At the r²SCAN level, Tl3Cd2F7 (I4/mmm) shows an average partial charge on thallium by Bader partitioning of 0.88 e, an average partial charge on cadmium by Bader partitioning of 1.49 e and an average partial charge on fluorine by Bader partitioning of -0.80 e.

At the r²SCAN level, Tm2CoIn8 (P4/mmm) shows an average partial charge on thulium by Bader partitioning of 1.38 e, an average partial charge on cobalt by Bader partitioning of -0.48 e and an average partial charge on indium by Bader partitioning of -0.29 e.

At the r²SCAN level, BaZn2Al2 (I4/mmm) shows an average partial charge on barium by Bader partitioning of 1.18 e, an average partial charge on zinc by Bader partitioning of -0.73 e and an average partial charge on aluminum by Bader partitioning of 0.15 e.

According to r²SCAN, SrNi2P (R-3m) has an average partial charge on strontium by Bader partitioning of 1.32 e, an average partial charge on nickel by Bader partitioning of -0.25 e and an average partial charge on phosphorus by Bader partitioning of -0.83 e.

According to r²SCAN+rVV10, C18H2BrClF10 (P-1) has an average partial charge on carbon by Bader partitioning of 0.37 e, an average partial charge on hydrogen by Bader partitioning of 0.10 e, an average partial charge on bromine by Bader partitioning of -0.05 e, an average partial charge on chlorine by Bader partitioning of -0.19 e and an average partial charge on fluorine by Bader partitioning of -0.67 e.

At the r²SCAN level, Rb3Ca2H7 (I4/mmm) shows an average partial charge on rubidium by Bader partitioning of 0.79 e, an average partial charge on calcium by Bader partitioning of 1.50 e and an average partial charge on hydrogen by Bader partitioning of -0.77 e.

At the r²SCAN level, Hf2MnIr (P4/mmm) shows an average partial charge on hafnium by Bader partitioning of 1.50 e, an average partial charge on manganese by Bader partitioning of -0.76 e and an average partial charge on iridium by Bader partitioning of -2.24 e.

At the r²SCAN level, Rb3(B12H12)Br (R-3m) shows an average partial charge on rubidium by Bader partitioning of 0.88 e, an average partial charge on boron by Bader partitioning of 0.50 e, an average partial charge on hydrogen by Bader partitioning of -0.65 e and an average partial charge on bromine by Bader partitioning of -0.83 e.